{"formula": "fluorinated anatase TiO2(101), with 5.2 terminal F and 5.2 bridging F per nm²", "case": "etch step *TiF + *O + HF(g) + HF(g) → *TiF-F + *O-H + HF(g), where F is shared with Ti (HF splitting its H-F bond over TiF and O, with a second HF as the proton's relay), at a site with one Ti that starts bonded to O at 1.86, O at 1.93, O at 1.93, O at 1.96, O at 2.00 and F at 1.98 Å, 1.16 nm² cell", "xc": "RPBE//r²SCAN+rVV10", "remark": "not checked against measurements", "E_coads (both molecules before reaction, negative when bound) [eV]": -0.12, "reaction energy ΔEr (free reactants → free products) [eV]": 1.28, "reaction energy from separated reactants to adsorbed products [eV]": 1.29, "desorption energy E_des of the volatile product [eV]": 0.00}